Crystal, Functional, Remark, Reaction threshold energy from thermochemistry at 0 K [eV]
gas-phase dissociative electron attachment e⁻ + SiCl3(OSiMe3) → SiCl2(OSiMe3)⁻ + Cl, B2GP-PLYP-D3(BJ)//ωB97X-D3(BJ), not checked against measurements, 2.29
"dissociative electron ionisation of an isolated MoO₂HCl molecule giving neutral Mo(O)HCl, O⁺ and 2 outgoing electrons", PBE0-D3(BJ)//ωB97X-D3(BJ), not checked against measurements, 19.90
the gas-phase dissociative ionization e⁻ + BMe2(NEtMe) → BMe2⁺ + NEtMe + 2 e⁻, r2SCAN-D4//ωB97X-D3(BJ), not checked against measurements, 10.96
gas-phase dissociative electron attachment e⁻ + SiMe3I → SiMe3⁻ + I, B2GP-PLYP-D3(BJ)//ωB97X-D3(BJ), not checked against measurements, 2.74